Formula & Space group & Method & Formation enthalpy [eV atom⁻¹] \\
\hline
MgBe2O3 & Pnma & HSE06 hybrid DFT & -2.8 \\